DFT results

[DFT (PBEsol)] Ga3InZn4La2 (space group #115), neutral nitrogen interstitial defect (N_i), 30-atom cell, from the pure elements: formation energy E_f = 0.3 eV
[hybrid DFT (HSE06)] InTlF3 (space group #12), (110) facet, 8.4 Å film: CBM depth below vacuum = 2.8 eV
[DFT (r2SCAN)] VMg6CaO8 (space group #123), neutral missing magnesium atom (Va_Mg) (site 3 of 3), 32-atom cell: total spin moment per cell = 4 μB, largest on-site spin moment = 1.615 μB
[r2SCAN+SOC] PtLa2Ba (space group #166), (11-20) facet, 6.3 Å film: workfunction = 2.7 eV
[hybrid DFT (HSE06)] Mg4La2PtPd (space group Amm2), (010) surface, 10.7 Å film: calculated electronic band gap = 0.0 eV
[DFT (r2SCAN)] δ-Al3Pd2: unit-cell parameter a = 4.220 Å, c = 5.155 Å, calculated density = 6.136 g/cm³, mean nearest-neighbor separation = 2.530 Å, average distance d_avg from Pd to the 11 nearest atoms = 2.686 Å; vs experiment: a = 4.21, c = 5.15 Å, density 6.132 g/cm³ (X-ray)
[DFT (r2SCAN)] L12 TiIr3 (space group Pm-3m), Hf substituting for Ti, 1 in 8 (remark: doubtful): ΔE_sub = -0.1 eV
[DFT (PBEsol)] BaNCOI (space group Pnma), (001) surface, 17.7 Å film: surface energy γ = 0.3 J/m²
[DFT (r2SCAN)] Ni3PtSi4 (space group #11), (010) facet, 3.4 Å film: mean nearest-neighbor separation = 2.268 Å, height difference between the highest and lowest nuclei in the film = 2.715 Å, shortest interatomic distance = 2.229 Å
[SOGGA] AgPdF4 (space group #12): DOS near EF (about ±0.2 eV) = 0.448 states/eV per atom
[DFT (PBEsol)] Ni8Pd6PtFe (space group #65): net spin moment = 0.7 μ_B/atom
[PBEsol+DMFT] Ga2MnSbO8 (space group #65), neutral missing gallium atom (VGa), 24-atom cell: max. long-lived d moment (PM state) = 1.157 μB, maximum instantaneous local moment of a d shell = 2.136 μB
[r2SCAN+D3(BJ)-ATM] Au3Cu4InSn8 (space group P3m1), neutral Sn vacancy (site 4 of 8), 48-atom cell: DOS near EF (about ±0.4 eV) = 0.389 states/eV per atom
[TASK] ZnO (space group #156), silver atom occupying a zinc lattice site (AgZn) (site 6 of 6), 16.7% Ag: total spin moment per cell = 0.985 μB, largest on-site spin moment = 0.556 μB
[DFT (PBEsol)] Hf2TiN (space group Immm), (100) surface, 11.3 Å film: workfunction = 3.0 eV
[DFT (r2SCAN)] NbO2 (space group #2), (010) facet, 8.6 Å film: surface energy γ = 1.0 J/m²
[SevenNet-0+D3(BJ) (machine-learned potential)] Sc2CsF7 (space group #65), neutral missing fluorine atom (VF) (site 2 of 3), 30-atom cell, from the pure elements: formation energy E_f = 5.7 eV
[DFT (PBEsol)] CuBaGe3, (100)-oriented film, about 9 Å thick (on the ordered crystal's own axes), with Pt for the outermost Cu: mean nearest-neighbor separation = 2.648 Å, thickness t measured between outermost atomic centres = 6.910 Å, dNN between a substituted site and the rest of the film = 2.434 Å
[hybrid DFT (HSE06)] Bi2Ca3NaH (space group #71): calculated minimum vertical band gap = 1.866 eV
[MACE-MPA-0 (machine-learned potential)] TiHf2La4O12 (space group #148): Voigt–Reuss–Hill shear modulus = 73.58 GPa, Hill-averaged Young's modulus = 190.4 GPa, elastic stiffness c11 = 287.0 GPa, elastic stiffness c12 = 134.4 GPa, elastic stiffness c13 = 99.18 GPa, elastic stiffness c33 = 189.1 GPa
[hybrid DFT (HSE06)] ZrHf3N3 (space group #160), (11-20) facet, 6.4 Å film: calculated electronic band gap = 0.0 eV
[DFT (r2SCAN)] IrRb4O4 (space group #87), (100) facet, 8.2 Å film (remark: not the ground state): largest on-site spin moment = 1.338 μB
[hybrid DFT (HSE06)] ZrAg2In (space group P4mm), neutral Zr-on-Ag antisite (12-fold site), 32-atom cell, from the pure elements (remark: doubtful: it includes the strain energy of another functional's geometry): formation energy E_f = 0.2 eV
[DFT (r2SCAN)] CuPt5 (space group #6): unit-cell parameter a = 2.727 Å, lattice parameter b = 4.616 Å, c = 7.220 Å, calculated density = 19.32 g/cm³, mean nearest-neighbor separation = 2.683 Å, average distance d_avg from Cu to the 12 nearest atoms = 2.734 Å